Compound; Space group; Case; Method; Remark; Result
tungsten disilicide; #139; freestanding 2.95-nm-thick (110)-oriented thin film, at 300 K, for charge transport in the [1-10] direction in a slab of 13 atomic planes; PBEsol on rescaled r2SCAN geometries; not checked against measurements; "width-normalized ballistic conductance 10.5 G₀/nm; ballistic Landauer conductance per cross-sectional area G/A 0.277 ×10¹⁵ S/m²; ballistic conductance per unit area normalised by its bulk value 2.01; ratio of electrical conductivity to that of the bulk for a common constant relaxation time 1.10"
Rh at the Σ17 (530)[001] symmetric tilt boundary in bcc Mo; -; one impurity atom per 0.87 nm²; DFT (r2SCAN); only its sign was checked against measurements; "change in ideal work of separation per segregant atom, Rice-Wang thermodynamic model, segregant at its most favourable site on either fracture surface (negative if embrittling) -0.12 eV; ΔW_sep (solute at its lowest-energy fracture-surface site) -0.02 J/m^2"
subsurface interstitial P under the Rh(100) surface; -; 1.7 P atoms/nm², most stable site 2.15 to 4.3 Å deep; rev-vdW-DF2; "this method missed its lab check on pure metals; a host atom moved far off its site"; "P absorption energy E_abs referenced to gas-phase PH3 − 3/2 H2 (negative values are exothermic) 0.14 eV; E − E(P on surface) 3.13 eV"
amorphous In-Zn oxide (In:Zn = 1:5); -; "O atom (bonded to 4 Zn; 2.68 Å from the defect) at interstitial H (charge +1; as a hydroxyl; nearest metals Zn at 2.4 Å, Zn at 2.4 Å, Zn at 2.5 Å, Zn at 2.8 Å and Zn at 2.8 Å)"; HSE06 on r2SCAN geometries; "such values missed their lab check; a learned potential made the glass"; ¹⁷O NMR quadrupolar coupling parameter C_Q -2.09 MHz
Al(C2H5)2Cp adsorbed on Al-terminated Ni2Al3(10-11); -; -; rev-vdW-DF2; "an adsorbate's ring lies on the surface, and has nearly left its metal; some starts fell apart, so it may be short-lived"; "shortest bond from adsorbate Al to surface Al 2.69 angstrom; minimum bond length from adsorbed-species carbon to surface aluminum 2.08 angstrom; longest Al–C bond in the adsorbed species 2.47 angstrom; longest C-C bond length in the adsorbate 1.57 angstrom"
4H-silicon carbide; -; (As_{Si}–Mg_{Si}) defect complex, 4H polytype, charge 0, spin 1/2, on the quasi-cubic site of Si and the quasi-cubic site of Si, about C1 symmetry, nucleus: Mg with 4 C at 2.06 to 2.17 Å, part of the defect, 2.17 Å from the atom with the most spin; r2SCAN on HSE06 geometries; -; "²⁵Mg NQCC 15.0 MHz; local spin population from Voronoi analysis 0.052 electrons"
amorphous In-Ga-Zn oxide (In:Ga:Zn = 2:1:3); -; Zn atom (bonded to 4 O at 1.94 to 2.04 Å), defect-free, quenched sample 4; HSE06 on r2SCAN geometries; "such values missed their lab check; a learned potential made the glass"; ⁶⁷Zn NQCC (C_Q) -22.2 MHz
thermal ALD of Ru on Ru(10-11) from Ru(dmpd)2, then HCOOH; -; doses: 10 Pa for 2 s then 100 Pa for 10 s, with 5 s purges, dmpd: 2,4-dimethylpentadienyl; a mean-field microkinetic model on r2SCAN+rVV10//rev-vdW-DF2 (worse than guessing on published processes); "this model missed its lab check; the model has no sink for the precursor's carbon, so any that stays limits growth; self-limited growth"; net Ru GPC at 400 °C 1.1 atoms/nm²
bare GaAs(110); -; "etch step *GaCl2 + Cl2(g) → *GaCl2-Cl + Cl (on 1 As), where Cl is shared with Ga (Cl2 splitting its Cl-Cl bond; once the site has reacted with 2 Cl2), 1.35 nm² cell"; r2SCAN+rVV10; charges from the smooth valence density; overall Bader (AIM) charge on the atoms of gas-phase origin with the products adsorbed on the surface -1.04 e
NH2 molecule adsorbed on the bare (001) facet of W2N in the tetragonal β-Mo2N structure; -; undissociated, 0.68 molecules/nm²; r2SCAN+rVV10; the surface is metastable, as it has a lower form; "surface preparation energy (distortion to the adsorption geometry) 0.31 eV; deformation energy of the adsorbate 0.03 eV; interaction term of the adsorption energy, with adsorbate and surface in their deformed geometries -4.22 eV; nonlocal dispersion contribution to the adsorption energy -0.18 eV; ΔZPE of adsorption 0.21 eV; maximum adsorbate vibrational wavenumber (harmonic approximation) 3541 cm-1"
H-terminated Si(001)-(2×1) except at the reaction site; -; reaction GeH3SiH3(g) → GeH3* + SiH3* (dissociative adsorption) at neighbouring atoms of two dimers in one row (bare Si and bare Si), surface supercell of 2.36 nm²; transition-state theory on HSE06-D3(BJ)//r2SCAN+rVV10; r2SCAN+rVV10 missed its lab check on barriers; "log k (base 10, s⁻¹) referenced to the adsorbed state, T = 800 °C 11.2; log k (base 10, s⁻¹) referenced to the adsorbed state, T = 1000 °C 11.4"
fluorinated wurtzite ZnO(0001), with 5.6 bridging F per nm²; -; etch step *ZnF2 + *O + HF(g) + H2O(g) → *ZnF2-F + *O-H + H2O(g), where F is shared with Zn and Zn (HF splitting its H-F bond over ZnF2 and O, with H2O as the proton's relay), 1.08 nm² cell; r2SCAN+rVV10; "not checked against measurements; a higher saddle may lie on the way; other bonds change too; the barrier may be largely the molecule's release from another site; the polar slab has an unscreened field; the product isn't quite the equation's"; energy barrier of the back reaction from the adsorbed products 1.06 eV
amorphous Ga2O3; -; "O atom (bonded to 3 Ga; 3.87 Å from the defect) at interstitial H (charge -1; as a hydroxyl; nearest metals Ga at 2.4 Å, Ga at 2.4 Å, Ga at 2.6 Å, Ga at 2.6 Å and Ga at 2.6 Å)"; HSE06 on r2SCAN geometries; "such values missed their lab check; a learned potential made the glass; metals trap two of the electrons; includes a lasting rearrangement of the glass"; ¹⁷O NMR quadrupolar coupling parameter C_Q 6.22 MHz
amorphous oxide of Ga and Zn in the atomic ratio 1:5; -; "O atom (of a hydroxyl; neighbours Ga at 1.91 Å (which has 4 O), Zn at 2.08 Å (4 O), Zn at 2.18 Å (5 O); H at 0.971 Å; 0.97 Å from the defect) at interstitial H (charge -1; as a hydroxyl; nearest metals Ga at 2.4 Å, Zn at 2.6 Å, Zn at 2.7 Å, Zn at 2.8 Å and Zn at 2.8 Å)"; DFT (r2SCAN); "not checked against measurements; a learned potential made the glass; metals trap two of the electrons, and in HSE06 such forms are almost never as stable as charge +1; includes a lasting rearrangement of the glass; without the cell's charged background, about 0.2 eV higher per unit of positive charge; with the core hole its sign may differ"; "O 1s binding energy shift without final-state effects, relative to the O average in the defect-free film 1.06 eV; defect-induced initial-state shift in the O 1s binding energy of the same atom 1.51 eV"
α-quartz silicon dioxide; -; (Ga_{Si}–Ga_{Si}) defect complex, charge -1, spin 1/2, about C1 symmetry, nucleus: O with 1 Si at 1.59 Å and 1 Ga at 1.78 Å, 2.84 Å from the atom with the most spin; hybrid DFT (HSE06); -; "a_iso(¹⁷O) -5.12 MHz; electron–nuclear dipolar coupling constant T for ¹⁷O (A∥ = A_iso + 2T) -3.78 MHz; ¹⁷O quadrupolar coupling constant CQ -4.85 MHz; asymmetry parameter η 0.36; local spin population from Voronoi analysis 0.019 electrons; Ns↑ − Ns↓ in the atom's PAW sphere 0.001 electrons"
amorphous Ga-Zn oxide (Ga:Zn = 1:1); -; "O atom (bonded to 2 Ga and 2 Zn; 2.14 Å from the defect) at interstitial H (charge +1; as a hydroxyl; nearest metals Zn at 2.4 Å, Zn at 2.4 Å, Zn at 2.4 Å, Zn at 2.7 Å and Ga at 2.7 Å)"; LAK on r2SCAN geometries; "such values missed their lab check; a learned potential made the glass"; ¹⁷O NMR quadrupolar coupling parameter C_Q -3.36 MHz